{"compound": "gallium zinc oxide (amorphous, 1 Ga per 1 Zn)", "system": "Ga atom (bonded to 4 O; 2.88 Å from the defect) at an O vacancy holding one H (charge +1; as H on metal; the missing O was bonded to 1 Ga and 2 Zn; nearest metals Zn at 2.0 Å, Ga at 2.1 Å, Zn at 2.3 Å, Ga at 2.9 Å and Ga at 3.2 Å)", "method": "DFT-r2SCAN", "remark": "not checked against measurements; a learned potential made the glass; without the cell's charged background, about 0.2 eV higher per unit of positive charge; with the core hole its sign may differ", "initial-state Ga 1s binding-energy shift (relative to its element's mean in the defect-free film) [eV]": 0.40, "initial-state Ga 1s binding-energy shift (relative to the same atom without the defect) [eV]": 0.21}
{"compound": "Ga2O3 in the amorphous phase", "system": "Ga atom (with a share of the trapped electrons; neighbours O at 1.87, 1.88 and 1.91 Å; nearest metal Ga at 2.40 Å; 3.31 Å from the defect) at interstitial H (charge -1; as a hydroxyl; nearest metals Ga at 2.3 Å, Ga at 2.3 Å, Ga at 2.4 Å, Ga at 2.5 Å and Ga at 2.9 Å)", "method": "DFT-r2SCAN", "remark": "not checked against measurements; a learned potential made the glass; metals trap two of the electrons; includes a lasting rearrangement of the glass; without the cell's charged background, about 0.2 eV higher per unit of positive charge; with the core hole its sign may differ", "initial-state Ga 1s binding-energy shift (relative to its element's mean in the defect-free film) [eV]": -0.22, "initial-state Ga 1s binding-energy shift (relative to the same atom without the defect) [eV]": 0.10}
{"compound": "gallium zinc oxide (amorphous, 5 Ga per 1 Zn)", "system": "Ga atom (with a share of the trapped electrons; neighbours O at 1.91, 1.91 and 2.05 Å; nearest metal Ga at 2.47 Å; 2.55 Å from the defect) at interstitial H (charge -1; as a hydroxyl; nearest metals Ga at 2.3 Å, Zn at 2.4 Å, Ga at 2.6 Å, Ga at 3.1 Å and Zn at 3.2 Å)", "method": "DFT-r2SCAN", "remark": "not checked against measurements; a learned potential made the glass; metals trap two of the electrons; without the cell's charged background, about 0.2 eV higher per unit of positive charge; with the core hole its sign may differ", "initial-state Ga 1s binding-energy shift (relative to its element's mean in the defect-free film) [eV]": -0.03, "initial-state Ga 1s binding-energy shift (relative to the same atom without the defect) [eV]": -0.11}
{"compound": "indium gallium oxide (amorphous, 1 In per 2 Ga)", "system": "Ga atom (bonded to 5 O; 3.50 Å from the defect) at an O vacancy holding one H (charge +1; as H on metal; the missing O was bonded to 2 In and 2 Ga; nearest metals Ga at 1.9 Å, In at 2.1 Å, In at 2.3 Å, Ga at 2.5 Å and Ga at 3.7 Å)", "method": "DFT-r2SCAN", "remark": "not checked against measurements; a learned potential made the glass; the structure isn't a minimum in HSE06; without the cell's charged background, about 0.2 eV higher per unit of positive charge; with the core hole its sign may differ", "initial-state Ga 1s binding-energy shift (relative to its element's mean in the defect-free film) [eV]": 0.01, "initial-state Ga 1s binding-energy shift (relative to the same atom without the defect) [eV]": 0.06}